- gaseous AlCl(AsH3)⁺, doublet, cation of: (arsine)chloroaluminium: ωB97X-D3(BJ) zero-point energy EZP 0.727 eV, lowest harmonic wavenumber ν̃_min 44 cm^-1, highest harmonic vibrational frequency 2393 cm^-1
- pristine Ru(0001), chlorotrimethylsilane adsorbed, 1.01 nm² cell, gas at 10 Pa: transition-state theory on rev-vdW-DF2//r2SCAN+rVV10 (remark: this method missed its lab check on desorption) log10 of the equilibrium fractional coverage of the molecular (non-dissociated) precursor state at 250 °C, ignoring its reactions -5.8
- hydroxylated monoclinic ZrO2(-111) (4.5 bridging OH per nm²) with adsorbed MoOCl4, coverage 0.75 per nm², intact: RPBE-D3//r2SCAN+rVV10 (remark: not checked against measurements; a bond of the surface opens) adsorption energy E_ads (negative = exothermic) -1.80 eV
- α-Si3N4 (P31c), Cd-on-Si substitution, on the 6c site with 4 N neighbours at a mean 1.73 Å: HSE luminescence band width at 300 K for capture of an electron by the defect with charge -1 0.68 eV
- tetragonal (P42/nmc) ZrO2 with Sr on 9.38% of the cation sites and compensating vacancies on 4.69% of the O sites, stress-free, one quasi-random Zr29Sr3O61 cell: LDA (remark: the same calculation in r2SCAN+rVV10 missed its lab check; the tetragonal cell is distorted, and is tetragonal only on average; the cell is held, and may deform if free; nearer to cubic than to tetragonal) average low-frequency dielectric constant at constant strain 29.1, smallest principal static relative permittivity, strain-clamped 26.1, ε2^S (static, ε1^S ≤ ε2^S ≤ ε3^S, principal values) 27.4, highest principal static k value at fixed strain 33.8
- a-InGaZnO (In:Ga:Zn = 1:4:1), O atom (neighbours Ga at 1.81 Å (which has 4 O), Ga at 1.84 Å (4 O), Ga at 2.27 Å (4 O); 2.72 Å from the defect) at an O vacancy holding one H (charge 0; as H on metal; the missing O was bonded to 2 Ga and 1 Zn; nearest metals Ga at 1.8 Å, Ga at 2.0 Å, Zn at 2.1 Å, Ga at 2.9 Å and Ga at 3.6 Å): LAK on r2SCAN geometries (remark: a learned potential made the glass; it may ionize in a larger cell; this form is never the stable one in HSE06) atomic s spin population ρs in the PAW sphere 0.014 electrons, p-orbital spin population in the atom's PAW sphere 0.036 electrons
- low-density amorphous InGaZnO4 (4.75 g/cm³), In atom (bonded to 5 O at 2.04 to 2.23 Å), defect-free, quenched sample 6: HSE06 on r2SCAN geometries (remark: such values missed their lab check, which had only other elements; a learned potential made the glass) ¹¹⁵In nuclear quadrupole coupling constant (C_Q) -152 MHz
- Si(100)-(2×1), with one OH and one H on each dimer, and every OH on the same side of the row, Cl atom (bonded to Al; accepting an H bond from O) of intact adsorbed AlMe2Cl, coverage 0.85 per nm²: HSE06 ΔSCF on r2SCAN+rVV10 geometries (remark: its lab check passed, but had no case like this) Cl 2p3/2 core-level binding energy (CLBE, from the surface's pre-adsorption vacuum level, aligned to one measured peak) 203.14 eV